Simulation summary

* ZrNb5C4 (C2/m, no. 12): r2SCAN meta-GGA modulus of rigidity 108 GPa, Young's modulus 281 GPa
* Li2Sn2Se3 (C2/m): r2SCAN meta-GGA modulus of rigidity 17 GPa, Young's modulus 41 GPa
* NaGeN (P63mc, no. 186): r2SCAN+rVV10 modulus of rigidity 57 GPa, Young's modulus 139 GPa
* BaPd2As2 (P4/mmm, no. 123): r2SCAN+rVV10 modulus of rigidity 32 GPa, Young's modulus 81 GPa